- GaAl3P2As2 (space group Pmm2, orthorhombic): PET-OMAD-S (machine-learned potential) shear modulus (Hill average) 39.22 GPa, Young's modulus (Hill average) 99.97 GPa, Poisson's ratio (Hill average) 0.275, Vickers hardness (empirical estimate) 5.922 GPa, longitudinal speed of sound in a polycrystal 6.014 km/s, transverse speed of sound in a polycrystal 3.353 km/s
- TaCuO3 (space group R-3c, rhombohedral): N12 shear modulus (Hill average) 76.53 GPa, Young's modulus (Hill average) 206.8 GPa, elastic constant C11 365.8 GPa, elastic constant C12 184.8 GPa, elastic constant C13 174.4 GPa
- Zn3HgS3Se (space group Pm): SevenNet-l3i5 (machine-learned potential) shear modulus (Hill average) 21.43 GPa, Young's modulus (Hill average) 57.29 GPa, highest zone-centre vibration of the computed cell 282.1 cm⁻¹, Poisson's ratio (Hill average) 0.337, longitudinal speed of sound in a polycrystal 4.075 km/s, transverse speed of sound in a polycrystal 2.022 km/s
- Na3IF2 (space group P-3m1, trigonal): PET-MAD-S 1.6 (machine-learned potential) shear modulus (Hill average) 16.50 GPa, Young's modulus (Hill average) 42.04 GPa, elastic constant C11 58.90 GPa, elastic constant C12 24.72 GPa, elastic constant C13 21.86 GPa, elastic constant C33 35.06 GPa
- SnSrSeO6 (space group P312, trigonal): SevenNet-0+D3(BJ) (machine-learned potential) shear modulus (Hill average) 42.62 GPa, Young's modulus (Hill average) 111.6 GPa, elastic constant C11 206.4 GPa, elastic constant C12 106.2 GPa, elastic constant C13 55.16 GPa, elastic constant C33 105.6 GPa
- Ti2Ta2CN3 (space group P3m1, trigonal): MACE-MPA-0 (machine-learned potential) shear modulus (Hill average) 103.3 GPa, Young's modulus (Hill average) 277.8 GPa, elastic constant C11 538.2 GPa, elastic constant C12 207.7 GPa, elastic constant C13 145.0 GPa, elastic constant C33 603.5 GPa
- MoTi2GeSi5 (space group C2, monoclinic): PET-MAD-S 1.6 (machine-learned potential) shear modulus (Hill average) 130.0 GPa, Young's modulus (Hill average) 303.6 GPa, Poisson's ratio (Hill average) 0.168, longitudinal speed of sound in a polycrystal 7.778 km/s, transverse speed of sound in a polycrystal 4.915 km/s, elastic Debye temperature 670.0 K
- Pd3Ni3Na4 (space group Cm, monoclinic): PET-OMat-S (machine-learned potential) shear modulus (Hill average) 21.46 GPa, Young's modulus (Hill average) 56.29 GPa, highest zone-centre vibration of the computed cell 281.0 cm⁻¹, energy of mixing from Na2Pd3 and Na2Ni3 in the Immm structure -12.06 meV/atom, Poisson's ratio (Hill average) 0.312, longitudinal speed of sound in a polycrystal 3.934 km/s
- Ag2Cu2MgSr (space group P-3m1, trigonal): PET-OMAD-S (machine-learned potential) shear modulus (Hill average) 21.66 GPa, Young's modulus (Hill average) 57.57 GPa, elastic constant C11 108.7 GPa, elastic constant C12 64.53 GPa, elastic constant C13 27.80 GPa, elastic constant C33 73.12 GPa
- AuAt (space group F-43m, cubic): PET-MAD-S 1.6 (machine-learned potential) shear modulus (Hill average) 5.36 GPa, Young's modulus (Hill average) 15.33 GPa, elastic constant C11 40.26 GPa, elastic constant C12 35.25 GPa, elastic constant C44 8.86 GPa, Poisson's ratio (Hill average) 0.431
- Ga4PN2Sb (space group Pm, monoclinic): HISS shear modulus (Hill average) 69.55 GPa, Young's modulus (Hill average) 173.2 GPa, Poisson's ratio (Hill average) 0.245, longitudinal speed of sound in a polycrystal 5.930 km/s, transverse speed of sound in a polycrystal 3.447 km/s, elastic Debye temperature 449.1 K
- TaCsOBrF3 (space group P1, triclinic): rVV10 shear modulus (Hill average) 8.64 GPa, Young's modulus (Hill average) 22.37 GPa, Poisson's ratio (Hill average) 0.294, longitudinal speed of sound in a polycrystal 2.439 km/s, transverse speed of sound in a polycrystal 1.317 km/s
- TlYGeI6 (space group P312, trigonal): LDA shear modulus (Hill average) 6.45 GPa, Young's modulus (Hill average) 17.55 GPa, elastic constant C11 34.97 GPa, elastic constant C12 20.49 GPa, elastic constant C13 15.01 GPa
- ZnHg2Mg2Te5 (space group R3m, rhombohedral): PET-OMat-S (machine-learned potential) shear modulus (Hill average) 13.27 GPa, Young's modulus (Hill average) 35.29 GPa, elastic constant C11 55.88 GPa, elastic constant C12 25.80 GPa, elastic constant C13 21.90 GPa, elastic constant C33 60.46 GPa
- WPdNi4 (space group F-43m): PET-OMat-S (machine-learned potential) shear modulus (Hill average) 107.8 GPa, Young's modulus (Hill average) 279.1 GPa, elastic constant C11 350.1 GPa, elastic constant C12 165.2 GPa, elastic constant C44 119.4 GPa, Poisson's ratio (Hill average) 0.295
- In6NP5 (space group Pmm2, orthorhombic): GFN1-xTB (tight binding) shear modulus (Hill average) 25.60 GPa, Young's modulus (Hill average) 68.08 GPa, Poisson's ratio (Hill average) 0.329, Vickers hardness (empirical estimate) 3.866 GPa, longitudinal speed of sound in a polycrystal 4.598 km/s, transverse speed of sound in a polycrystal 2.319 km/s
- PdTi2Si2 (space group P4/mbm, tetragonal): PET-OMat-S (machine-learned potential) shear modulus (Hill average) 93.94 GPa, Young's modulus (Hill average) 233.6 GPa, elastic constant C11 278.2 GPa, elastic constant C12 97.20 GPa, elastic constant C13 103.4 GPa, elastic constant C33 210.1 GPa
- GaHf4Si (space group I422, tetragonal): MACE-MPA-0 (machine-learned potential) shear modulus (Hill average) 72.30 GPa, Young's modulus (Hill average) 184.6 GPa, elastic constant C11 218.2 GPa, elastic constant C12 123.6 GPa, elastic constant C13 88.67 GPa, elastic constant C33 207.6 GPa
- AlAgSe2O8 (space group C2/m, monoclinic): PBEsol shear modulus (Hill average) 24.61 GPa, Young's modulus (Hill average) 62.48 GPa, Poisson's ratio (Hill average) 0.269, longitudinal speed of sound in a polycrystal 4.196 km/s, transverse speed of sound in a polycrystal 2.357 km/s
- cubic CsCdCl3 (space group Pm-3m): PET-OMAD-S (machine-learned potential) shear modulus (Hill average) 16.30 GPa, Young's modulus (Hill average) 42.04 GPa, elastic constant C11 63.18 GPa, elastic constant C12 18.31 GPa, elastic constant C44 13.14 GPa, Poisson's ratio (Hill average) 0.289
- Ni5V (space group Cmmm, orthorhombic): MACE-MPA-0 (machine-learned potential) shear modulus (Hill average) 103.8 GPa, Young's modulus (Hill average) 268.0 GPa, Poisson's ratio (Hill average) 0.291, longitudinal speed of sound in a polycrystal 6.416 km/s, transverse speed of sound in a polycrystal 3.483 km/s, elastic Debye temperature 518.0 K
- TlY2RbS4 (space group P-6m2, hexagonal): PET-OMAD-S (machine-learned potential) shear modulus (Hill average) 26.38 GPa, Young's modulus (Hill average) 66.65 GPa, elastic constant C11 83.00 GPa, elastic constant C12 29.42 GPa, elastic constant C13 28.10 GPa, elastic constant C33 85.01 GPa
- HgCuAgSiSe4 (space group I-4, tetragonal): PET-OMat-S (machine-learned potential) shear modulus (Hill average) 18.83 GPa, Young's modulus (Hill average) 50.46 GPa, elastic constant C11 69.26 GPa, elastic constant C12 45.35 GPa, elastic constant C13 44.49 GPa, elastic constant C33 65.42 GPa
- Sn2Ge2SSe3 (space group R3m): PBEsol (remark: doubtful: it relaxed to a cell whose proportions differ from the given one's by over 8%) shear modulus (Hill average) 17.26 GPa, Young's modulus (Hill average) 46.23 GPa, elastic constant C11 101.3 GPa, elastic constant C12 25.45 GPa, elastic constant C13 33.32 GPa, elastic constant C33 57.31 GPa
- HgAsAlSeTe3 (space group P1): rev-vdW-DF2 shear modulus (Hill average) 10.55 GPa, Young's modulus (Hill average) 27.96 GPa, Poisson's ratio (Hill average) 0.326, longitudinal speed of sound in a polycrystal 2.678 km/s, transverse speed of sound in a polycrystal 1.362 km/s
- CuNaKAs (space group Ama2, orthorhombic): PET-OMat-S (machine-learned potential) shear modulus (Hill average) 9.99 GPa, Young's modulus (Hill average) 26.45 GPa, highest zone-centre vibration of the computed cell 274.4 cm⁻¹, energy of mixing from Na2CuAs and K2CuAs in the Cmcm structure 28.12 meV/atom, Poisson's ratio (Hill average) 0.324, longitudinal speed of sound in a polycrystal 3.403 km/s
- Ga2BaO4 (space group C2, monoclinic): SevenNet-0 (machine-learned potential) shear modulus (Hill average) 31.41 GPa, Young's modulus (Hill average) 81.39 GPa, highest zone-centre vibration of the computed cell 733.7 cm⁻¹, Poisson's ratio (Hill average) 0.295, longitudinal speed of sound in a polycrystal 4.690 km/s, transverse speed of sound in a polycrystal 2.527 km/s
- ZnY2Mg (space group P4/mmm, tetragonal): MACE-MPA-0 (machine-learned potential) shear modulus (Hill average) 25.02 GPa, Young's modulus (Hill average) 63.51 GPa, elastic constant C11 71.67 GPa, elastic constant C12 33.41 GPa, elastic constant C13 38.50 GPa, elastic constant C33 52.15 GPa
- Zn3SeTe2 (space group P6_3mc, hexagonal): PET-MAD-S 1.6 (machine-learned potential) shear modulus (Hill average) 25.64 GPa, Young's modulus (Hill average) 65.80 GPa, elastic constant C11 86.18 GPa, elastic constant C12 35.15 GPa, elastic constant C13 27.48 GPa, elastic constant C33 102.8 GPa
- ScTi2PtN (space group I4/mcm): PBEsol shear modulus (Hill average) 96.29 GPa, Young's modulus (Hill average) 247.2 GPa, elastic constant C11 326.1 GPa, elastic constant C12 117.0 GPa, elastic constant C13 130.1 GPa, elastic constant C33 306.6 GPa
- Sr3NF3 (space group P21/m): PBEsol shear modulus (Hill average) 31.63 GPa, Young's modulus (Hill average) 79.87 GPa, Poisson's ratio (Hill average) 0.263, longitudinal speed of sound in a polycrystal 4.758 km/s, transverse speed of sound in a polycrystal 2.700 km/s
- Al2Ga2P3Sb (space group P3m1, trigonal): GFN1-xTB (tight binding) shear modulus (Hill average) 27.29 GPa, Young's modulus (Hill average) 72.12 GPa, elastic constant C11 113.5 GPa, elastic constant C12 50.51 GPa, elastic constant C13 35.50 GPa, elastic constant C33 136.4 GPa